DFT results

Crystal & Symmetry & Case & Functional & Density of states within about 0.2 eV of the Fermi level [states/eV per atom] \\
\hline
Nb3 Ta2 Zr1 & P4/mmm, No. 123 & - & HSE06 hybrid DFT & 1.246 \\
(110) Ag3 Al2 Cu1 surface & P4mm, No. 99 & t$_{film}$ = 6.4 Å & DFT (PBEsol) & 0.272 \\